First-principles data

compound & symmetry & system & theory & e²Qq/h of ¹¹⁵In [MHz] & Voronoi spin population of the atom [electrons] \\
\hline
bixbyite In$_{2}$O$_{3}$ & - & Ga-for-In substitution complexed with an In vacancy, charge 0, spin 1/2, on the In site with 6 O at a mean 2.19 Å and the In site with 6 O at a mean 2.19 Å, about C1 symmetry, nucleus: In with 6 O at 2.13 to 2.44 Å, 3.28 Å from the atom with the most spin & PBEsol on HSE06 geometries & 195 & -0.001 \\
Ga1 In1 O4 Zn1 & P2/m & Sn-for-In substitution complexed with an In vacancy, Ga and Zn ordered in rows, charge -1, spin 1/2, on the In site with 6 O at a mean 2.19 Å and the In site with 6 O at a mean 2.19 Å, about C1 symmetry, nucleus: In with 6 O at 2.09 to 2.26 Å, 2.23 Å from the atom with the most spin & DD-PBE0 on HSE06 geometries & 159 & -0.005 \\